First-principles data

Task: estimate the r2SCAN+U result for orthorhombic Li2FeScO4 [Imma].
Answer: formation energy per atom -2.59 eV per atom

Task: estimate the r2SCAN result for rhombohedral Sc2SnN [R-3m].
Answer: formation energy per atom -1.39 eV per atom

Q: What does r2SCAN give for tetragonal NbRuRhGa [I-4m2]?
A: The formation energy per atom is -0.58 eV per atom.

Q: What does r2SCAN give for YIr2Ga2 [P4/nmm]?
A: The formation energy per atom is -0.81 eV per atom.

Q: What does r2SCAN give for BaAgIn4 [Cmcm]?
A: The formation energy per atom is -0.37 eV per atom.

Q: What does r2SCAN give for orthorhombic VCr5Rh6 [Immm]?
A: The formation energy per atom is -0.20 eV per atom.

Task: estimate the r2SCAN+rVV10 result for monoclinic CsLiPbCl4 [P21/m].
Answer: formation energy per atom -1.90 eV per atom

Q: What does r2SCAN give for orthorhombic Eu3Pd4As4 [Pmmm]?
A: The formation energy per atom is -1.04 eV per atom.